Computed values

With DFT (r2SCAN), we obtain for a neutral Te-on-Cl antisite in a sheet of SbTeCl (36-atom cell) (remark: doubtful) a work function Φ of 5.26 eV. With r2SCAN+D3(BJ), we obtain for Ti2Al [Pnma] a volume per atom of 16.2 Å³ per atom. With DFT (r2SCAN), we obtain for Ti5MnIr6 [P2/m] (remark: not the ground state; without LO-TO splitting) a highest-frequency Γ mode without LO–TO splitting of 374 cm⁻¹. With DFT-PBEsol, we obtain for neutral antisite Cu on the Hf sublattice in CuHfZn [P-6m2] (supercell size: 36 atoms) a DOS near E<sub>F</sub> (about ±0.4 eV) of 0.622 states/eV per atom. Calculations on Ca substituting for Cd in Cu2CdSnTe4 [I-42m] (1 in 4) with hybrid DFT (HSE06) yield a ⟨d<sub>NN</sub>⟩ (dopant site, 4-fold coordination) of 3.017 Å and a relative change in mean atomic volume of 1.609 %. With HISS, we obtain for the (100) Al<sub>3</sub>MoRu<sub>4</sub> surface [I4/mmm] (thickness t = 6.4 Å) (remark: doubtful: it includes the strain energy of another functional's geometry) a surface energy γ of 3.06 J/m². With PET-MAD-S 1.6 (machine-learned potential), we obtain for GaGeScTe<sub>4</sub> [I-4] (remark: doubtful: the cell and its end members may not have kept one structure) a ΔE<sub>mix</sub> vs. I-4 GeSc<sub>2</sub>Te<sub>4</sub> and I-4 GeGa<sub>2</sub>Te<sub>4</sub> of 17.31 meV per atom. Calculations on an atomically thin sheet of Hf<sub>3</sub>S<sub>2</sub>Se<sub>6</sub>V [Cm] (layer count 1) with HSE06+D3(BJ) yield a maximum local spin moment of 1.181 μ_B. Calculations on the (10-10) surface of ScAgGa [P-62m] (12.8 Å film) with hybrid DFT (HSE06) yield a work function Φ of 3.93 eV. Calculations on the (11-20) CoMoNi surface [P3m1] (thickness t = 6.5 Å) with DFT-PBEsol yield a magnetization M of 0.34 μB per atom. Calculations on a neutral O interstitial in γ-VH2 [Fm-3m] (24-atom cell, V-rich) with TPSS (remark: doubtful: it includes the strain energy of another functional's geometry) yield a defect formation energy of -0.77 eV. With DFT (r2SCAN), we obtain for Sc on the Ca site in cubic inverse perovskite Ca<sub>3</sub>GeO (1 out of 24) a theoretical energy of the lowest unoccupied state relative to the highest occupied state of 0.000 eV. Calculations on Ru on the Cr site in Cr<sub>2</sub>Ta [Fd-3m] (1 out of 16) with PET-OMat-S (machine-learned potential) yield a substitution energy of 0.07 eV. Calculations on Pb substituting for Ga (next to 4 Sb) in Ga3AlAsSb3 [Pmm2] (1 in 12) with SCAN+rVV10 (remark: doubtful: it includes the strain energy of another functional's geometry) yield a substitution energy of 1.29 eV. Calculations on S on the O site in La<sub>2</sub>O<sub>2</sub>Zn [I4/mmm] (1 out of 10) with DFT (r2SCAN) yield a DOS near E<sub>F</sub> (about ±0.4 eV) of 0.448 states/eV per atom. Calculations on an atomically thin sheet of ordered PdSe<sub>0.5</sub>S<sub>1.5</sub> [Pc] (3-layer) with DFT (LDA) yield an ionization potential of 5.03 eV. Calculations on a neutral Ge vacancy in ScGeSe [P4/nmm] (24-atom cell, from the pure elements) with MS-B86bl (remark: doubtful: it includes the strain energy of another functional's geometry) yield a defect formation energy of 0.93 eV. Calculations on TiMo3Ga2C2 [P3m1] with hybrid DFT (HSE06) yield a DOS near E<sub>F</sub> (about ±0.4 eV) of 0.345 states/eV per atom. With DFT-PBEsol, we obtain for Pb on the Al site (site 2 of 2) in ordered AlP<sub>0.5</sub>Sb<sub>0.5</sub> [Pmc2<sub>1</sub>] (1 out of 16) a substitution energy of 1.46 eV. Calculations on SeTe<sub>2</sub>Zn<sub>3</sub> [Pmm2] with DFT (r2SCAN) yield a cell parameter a of 4.227 Å, a lattice constant b of 12.67 Å and a cell parameter along the c axis of 5.947 Å. Calculations on vanadium on the Ti site (13-fold site) in CoRh<sub>3</sub>Ti<sub>4</sub> [P4/mmm] (1 out of 16) with DFT (r2SCAN) yield a substitution energy of 0.59 eV. Calculations on neutral antisite Pd on the Bi sublattice (4-fold site) in Bi<sub>3</sub>GePd<sub>4</sub>Sr<sub>2</sub> [P-4m2] (supercell size: 30 atoms) with MS-B86bl yield a DOS near E<sub>F</sub> (about ±0.4 eV) of 0.515 states/eV per atom. Calculations on the (100) Ir<sub>2</sub>LaSbSn surface [P4/nmm] (thickness t = 8.8 Å) with HISS+SOC yield a theoretical bandgap of 0.00 eV. With DFT (r2SCAN), we obtain for Ge<sub>3</sub>Mg<sub>4</sub>Sr [P4/mmm] a volume per atom of 22.5 Å³ per atom. With DFT (r2SCAN), we obtain for HfTaCrN3 [C2/m] (remark: doubtful) a highest zone-center phonon frequency of the computed cell of 668.9 cm⁻¹. Calculations on a neutral F vacancy (site 1 of 2) in CsAgF3 [Cmmm] (30-atom cell) with hybrid DFT (HSE06) yield a DOS near E<sub>F</sub> (about ±0.4 eV) of 0.225 states/eV per atom. Calculations on a neutral vacancy on the Pt sublattice in Pd<sub>3</sub>Pt<sub>3</sub>Ti<sub>2</sub> [P6<sub>3</sub>/mmc] (relative to the pure elements, supercell of 48 atoms) with hybrid DFT (HSE06) (remark: doubtful: it includes the strain energy of another functional's geometry) yield a defect formation energy of 2.89 eV. Calculations on Hf on the Nb site (site 5 of 5) in ordered NbAs<sub>0.5</sub>P<sub>0.5</sub> [C2] (1 out of 16) with r2SCAN+D3(BJ)-ATM+SOC (remark: doubtful: it includes the strain energy of another functional's geometry) yield a substitution energy of -0.17 eV. With WC, we obtain for the (11-20) HfPo surface [P6<sub>3</sub>/mmc] (thickness t = 7.4 Å) a work function Φ of 3.66 eV. With r2SCAN+D3(BJ), we obtain for Zn on the Cd site in BaCd<sub>4</sub>Pt<sub>2</sub> [P4<sub>2</sub>/mnm] (1 out of 16) a DOS near E<sub>F</sub> (about ±0.4 eV) of 0.344 states/eV per atom. Calculations on Cu2SiS3 [Cmc21] with N12 yield a hole effective mass (harmonic mean over directions) of 0.862 m_e. Calculations on the (001) surface of PdHg [P213] (10.4 Å film) with r2SCAN+D3(BJ)-ATM+SOC (remark: doubtful: it includes the strain energy of another functional's geometry) yield a surface energy γ of 1.01 J/m².